DFT results

HSE run on Au2AgRbSe2 (C2/m) finished: elastic Debye temperature = 89.52 K
HSE run on AgScTe2 (P-42_1m), (001) surface plane, 13.7 Å thick film finished: calculated smallest direct gap = 1.532 eV
GGA-PBEsol run on PtVNb14 (P4/mmm), titanium substituting for niobium (site 1 of 5), 1 of 28 replaced finished: density of states within about 0.4 eV of the Fermi level = 1.065 states/eV per atom
r2SCAN+SOC run on Pt5Mo (P-62m) finished: density of states within about 0.2 eV of the Fermi level = 1.060 states/eV per atom
GGA-PBEsol run on CuAuMg4 (I422) finished: density of states within about 0.4 eV of the Fermi level = 0.363 states/eV per atom
vdW-DF3-opt1 run on ZnCd3Se4 (Pm), neutral selenium vacancy (site 1 of 4), supercell of 32 atoms finished: calculated widest gap near the Fermi level = 1.288 eV, calculated gap between filled and empty levels = 1.288 eV
SG4 run on Sn5Ge8Si (Imm2), phosphorus substituting for germanium (site 6 of 8), 1 of 16 replaced finished: density of states within about 0.4 eV of the Fermi level = 0.157 states/eV per atom
GGA-PBEsol run on Hf3Zr3IrSb2 (P31m) finished: density of states within about 0.4 eV of the Fermi level = 0.738 states/eV per atom
GGA-PBEsol run on Fe, (0001) film, about 8 Å thick, with Ni for the outermost Fe finished: density of states within about 0.2 eV of the Fermi level = 0.933 states/eV per atom, spin polarisation near the Fermi level = -1.57 %
r2SCAN+D3(BJ) run on MoSTe (Pmmn), 2D sheet, 2-layer finished: ionization energy = 5.15 eV
SG4 run on Pd7ZnAs2Te2 (C2/m) finished: density of states within about 0.4 eV of the Fermi level = 0.452 states/eV per atom
mTASK run on Pb4Rb3CsBr12 (Im-3m) finished: hole mass (harmonic mean over directions) = 0.208 m_e
SevenNet-0 (machine-learned potential) run on NbCa2N3 (C2/c) finished: formation energy = -1.17 eV/atom
HSE run on TiScLa2O6 (P2_1/c) finished: formation energy = -3.55 eV/atom
GGA-PBEsol run on Pd6Sn2Te (P-62m), Ag substituting for Pd (13-fold site), 1 in 18 finished: substitution energy = 0.82 eV
r²SCAN run on L12 CrPt3 (Pm-3m), Ag substituting for Cr, 1 in 8 finished: density of states within about 0.4 eV of the Fermi level = 1.081 states/eV per atom, spin polarisation near the Fermi level = 43.45 %, largest spin moment on one atom = 3.191 μB